Calculations on an ordered monolayer of the alcohol C8H18O (R-OH → RO* + H*, R = octyl, H* on a surface anion) on bare β-Ga2O3(010) (4.37 molecules per nm², 3 per cell) with rev-vdW-DF2 yield a no. of gauche bonds in tails of 0 per cell, a mean number of adsorbate–substrate bonds of 1.33 per molecule and an average distance from the adsorbate's O to the surface Ga atoms it is bonded to of 1.93 Å.

Calculations on one F atom on free-standing graphene with a six-atom hole (one ring) whose 6 rim atoms each carry one F (at the top of the permeation barrier) with rev-vdW-DF2 on r²SCAN+rVV10 geometries (remark: changing places with one of the sheet's atoms may be far easier; changing places with one of the sheet's atoms is probably far easier; the spin state depends on the k-mesh) yield a total m_spin of 0.81 Bohr magnetons.

Calculations on intergranular diffusion of Ga along the Σ5 (210)[001] symmetrical tilt boundary in fcc Cu with r²SCAN (remark: this method missed its lab check) yield a diffusion barrier of the Ga_CuV_Cu pair along [001] of 0.51 eV, a diffusion barrier of the Ga_CuV_Cu pair along [12̄0] of 0.53 eV and a gallium interstitial or interstitialcy migration barrier in the [001] direction of 0.66 eV.

With optB88-vdW//rev-vdW-DF2, we obtain for SiH3 adsorbed on Si-terminated Mo3Si(110) precovered with 7.4 Br per nm² (1.35 nm² cell) (remark: the same calculation in rev-vdW-DF2 missed its lab check on clean surfaces; the layer rearranges into a higher form than its reference, and a lower one may exist; an adsorbed state may be short-lived) a formation energy referenced to gas-phase SiH₄ and H₂ of 0.40 eV and a coverage-induced change in adsorption energy from the clean surface (positive if weaker) of 1.38 eV.

With HSE, we obtain for Cl_i near the a-HfO₂/a-InGaZn₄O₇ interface (3.2 Å into the amorphous InGaZn4O7 from interface 2, bonded to 3 Hf + 1 In + 1 Zn at charge +3, bonded to 2 Zn at charge -1, Fermi level at the VBM of amorphous InGaZn4O7, against Cl2 molecules) (remark: one site in one model; not checked against measurements) a ΔE_f, charge state 0 of 1.82 eV and a ΔE_f, charge state -1 of 3.24 eV.

Calculations on a recoiling Sb atom in AlSb (F-43m) (bonded to 4 Al, 144-atom cell at 0 K, kicked about 3° off [100], 52° from pointing at a bonded neighbour, on a line that passes 2.0 Å from the Al atom 4.7 Å ahead, one trajectory after a recoil of 13.1 eV) with r²SCAN molecular dynamics yield a t(E_pot,max) of 221.4 fs, a recoil atom displacement at peak potential energy of 4.12 Å, a minimum Al–Al distance reached in the cell of 2.34 Å, a minimum Al–Sb distance reached in the cell of 2.33 Å and a minimum Sb–Sb distance reached in the cell of 2.46 Å.

With harmonic transition-state theory on RPBE//rev-vdW-DF2, we obtain for the reaction Ir(C2H4)2(acac)* → Ir(C2H4)(acac)* + C2H4* on Ir(211) precovered with 7.7 CO per nm² (1.82 nm² cell, acac: acetylacetonate) (remark: DFT didn't follow the whole path; may be too fast, as any rise to the separated fragments isn't counted) a common logarithm of the reaction probability per surface collision from the gas phase at 300 °C, layer blocking not included of -48.0.

With RPBE on rescaled PBEsol geometries, we obtain for adsorbed F* on the (100) facet of TiN (Fm3̄m) (F adsorbed at the step and coordinated to 1 Ti at its edge and 1 Ti at its base, on unreconstructed stepped (501) with 10.5 Å terraces and steps parallel to [010], one F every 8.4 Å along the step) (remark: not checked against measurements) a relative energy ΔE with respect to the most favorable terrace site of -0.73 eV.

With r²SCAN+rVV10//rev-vdW-DF2, we obtain for CH₂C(O)O adsorbed on the Rh(100) surface (remark: the same calculation in rev-vdW-DF2 missed its lab check) a ΔE_f (vs. CH₄(g), H₂O(g), H₂(g)) of 1.85 eV.

With binary-encounter-Bethe (BEB) theory on G0W0 levels//ωB97X-D3(BJ), we obtain for gaseous GaFCl2 (name: dichlorofluorogallium) (remark: not checked against measurements) an electron-impact ionisation rate coefficient for Maxwellian electrons at kT = 2 eV of 1e-16 m³/s, an electron-impact ionisation rate coefficient for Maxwellian electrons at kT = 3 eV of 1.2e-15 m³/s, an electron-impact ionisation rate coefficient for Maxwellian electrons at kT = 5 eV of 9.9e-15 m³/s and an electron-impact ionisation rate coefficient for Maxwellian electrons at kT = 10 eV of 5.9e-14 m³/s.

Calculations on an O atom (bonded to 1 In, 1 Ga and 2 Zn; 3.05 Å from the defect) at an O vacancy holding one H (charge -1; as H on metal; the missing O was bonded to 1 In, 1 Ga and 2 Zn; nearest metals In at 2.0 Å, Zn at 2.0 Å, Zn at 2.1 Å, Ga at 2.2 Å and Zn at 3.4 Å) in amorphous phase of In-Ga-Zn-O with 1:1:2 cation stoichiometry with LAK on r²SCAN geometries (remark: such values missed their lab check; a learned potential made the glass; metals trap two of the electrons, and in HSE06 such forms are almost never as stable as charge +1) yield a ¹⁷O NMR quadrupolar coupling parameter C_Q of -1.35 MHz.

With r²SCAN, we obtain for an extra Bi atom in amorphous W2C (relaxed from the largest voids, mean over sites) (remark: a learned potential made the glass) an electrons lost by Bi at the lowest-barrier hop's transition state (Bader analysis) of 0.13 e, a Bi Bader volume in the transition state for the lowest-barrier migration hop of 19.9 Å^3, a local magnetic moment of Bi at the transition state of the lowest-barrier jump of 0 Bohr magnetons and a d_min(Bi–X), X = any atom, at the lowest-energy-barrier saddle point of 2.49 Å.